[PBEsol] α-cristobalite SiO2(101) with 4.9 single silanols per nm², band of the O-H stretch of weakly hydrogen-bonded OH bonded to Ru and Si (one mode per cell) at the reacting site after the step O-H* + Ru(EtCp)(dmpd) → O-Ru(dmpd)* + EtCpH (dmpd = 2,4-dimethylpentadienyl), 1.6 nm² cell (remark: not checked against measurements; the product may have lower forms): infrared intensity (per cell, field normal to the surface) = 6.3 km/mol